Simulation summary

Calculations on K₃(NO₂)₂I in #12 (element: O) with BSE on r2SCAN yield a Bethe-Salpeter exciton binding energy E_b of the first O 1s absorption peak of 6.3 eV and an O K-edge linear dichroism of 8.859 Mb.